Relaxed structures from a DFT study of the gas-phase protolysis VOCl3 + (CH3)3CNH2 → VO((CH3)3CNH)Cl2 + HCl

They can include metastable forms and fragments. Learned potentials proposed many of the starting structures.

A free molecule (4 C, 2 Cl, 10 H, 1 N, 1 O and 1 V atoms, singlet), relaxed in ωB97X-D3(BJ):
19
pbc="F F F"
V 0.736 -0.733 -2.213
C -1.455 -0.183 -0.006
H -1.586 -1.264 -0.154
H -1.669 0.331 -0.956
H -2.197 0.158 0.731
C -0.048 0.139 0.499
C 0.116 1.65 0.705
H 1.133 1.892 1.054
H -0.064 2.187 -0.239
H -0.599 2.013 1.459
C 0.238 -0.628 1.796
H 1.252 -0.41 2.168
H 0.151 -1.713 1.632
H -0.48 -0.334 2.577
N 0.954 -0.287 -0.502
H 1.903 -0.224 -0.149
Cl -0.169 0.93 -3.278
Cl -0.393 -2.576 -2.42
O 2.177 -0.948 -2.705

The reactants' complex (4 C, 3 Cl, 11 H, 1 N, 1 O and 1 V atoms, singlet), relaxed in ωB97X-D3(BJ):
21
pbc="F F F"
V 2.161 1.249 -0.277
Cl 2.984 -0.097 1.296
Cl 4.019 2.36 -0.441
Cl 0.915 3.065 -0.611
O 2.081 0.423 -1.562
C 0.095 -1.697 -0.113
H 0.484 -2.079 0.844
H 0.939 -1.595 -0.808
H -0.602 -2.444 -0.522
C -0.639 -0.37 0.08
C -1.814 -0.554 1.051
H -2.342 0.398 1.219
H -2.538 -1.274 0.641
H -1.468 -0.939 2.024
C -1.139 0.194 -1.249
H -1.637 1.165 -1.106
H -1.868 -0.503 -1.69
H -0.318 0.332 -1.965
N 0.304 0.623 0.705
H 0.593 0.258 1.609
H -0.21 1.484 0.874
